Calculated properties

Ag7Au2 (P-31m) by DFT (r2SCAN) => density ρ 12.24 g/cm³, formation energy ΔEcp relative to the most competing phases 14 meV/atom, atomization energy per atom 3.03 eV atom⁻¹, N(EF) 0.26 per eV per atom
monoclinic Mg1 Nb3 O8 (Cm), (010) surface by DFT (r2SCAN) (remark: with the H2O split) => H2O adsorption energy at a metal or metalloid cation site -1.23 eV, E_ads(H2O) − E_ads(NH3) on a metal or metalloid ion 0.14 eV
orthorhombic Al1 N1 O1 Zn1 (Pca2_1) by hybrid DFT (HSE06) => E_f -1.57 eV atom⁻¹
monoclinic Bi2 O6 W1 (C2/m) by DFT (r2SCAN) => density ρ 9.31 g/cm³, formation energy ΔEcp relative to the most competing phases 22 meV/atom, atomization energy per atom 5.11 eV atom⁻¹; vs experiment: Bi2 O6 W1 (Pca21): density = 9.5 g/cm³